| formula | space group | case | theory | remark | result | observed |
|---|---|---|---|---|---|---|
| Sr$_4$Zr$_4$O$_{11}$ | Amm2, No. 38 | - | v2-sregTM | doubtful: the gap is so narrow that the bands may be inverted | hole mass (harmonic mean over directions) 0.958 m_e | - |
| C$_3$H$_5$N$_9$ | P$\bar{1}$, No. 2 | - | r2SCAN+D3(BJ)-ATM | - | hole mass (harmonic mean over directions) 5.489 m_e | - |
| Cs4Ca2Cl4IBr3 | Amm2 | +1% uniaxial strain along [010] | r2SCAN meta-GGA | doubtful | hole mass (harmonic mean over directions) 1.827 m_e | - |
| wurtzite CdS | P63mc | +1% uniaxial strain along [1-100] | mBEEF | - | hole mass (harmonic mean over directions) 0.506 m_e; energy relative to the unstrained cell 0.286 meV/atom; uniaxial stress, positive in tension 0.530 GPa | unstrained CdS (P63mc): hole mass = 0.8 m_e (300 K) |
| ScInAlN$_3$ | P3m1, No. 156 | uniaxial [0001] strain of -2.4% | LAK | - | hole mass (harmonic mean over directions) 0.640 m_e | - |
| Pb$_4$CaO$_5$ | I4/m, No. 87 | - | r2SCAN meta-GGA | - | hole mass (harmonic mean over directions) 0.650 m_e; shear modulus (Hill average) 25.30 GPa; Young's modulus (Hill average) 64.19 GPa; elastic constant C11 65.79 GPa; elastic constant C12 16.89 GPa | - |
| Li$_2$BaGeO$_4$ | I$\bar{4}$2m, No. 121 | - | GGA-PBEsol | doubtful | hole mass (harmonic mean over directions) 1.159 m_e | - |
| Ba$_2$LaSbO$_6$ | R$\bar{3}$, No. 148 | - | rSCAN | - | hole mass (harmonic mean over directions) 7.383 m_e | - |
| Ba$_2$LaTaO$_6$ | P2$_1$/c, No. 14 | applied [001]–[010] shear of +4.5% | r2SCAN meta-GGA | - | hole mass (harmonic mean over directions) 1.952 m_e; energy relative to the unstrained cell 3.518 meV/atom; shear stress 1.787 GPa | - |
| Cu4InGaAl2S8 | Amm2 | - | GLLB-SC | - | hole mass (harmonic mean over directions) 0.536 m_e | - |
| C$_4$H$_6$N$_2$O$_4$ | P$\bar{1}$, No. 2 | under an applied pressure of 1 GPa | r2SCAN+D3(BJ)-ATM | doubtful | hole mass (harmonic mean over directions) 3.216 m_e | - |
| CdSiF$_6$ | R$\bar{3}$, No. 148 | - | MS2 | doubtful | hole mass (harmonic mean over directions) 2.756 m_e | - |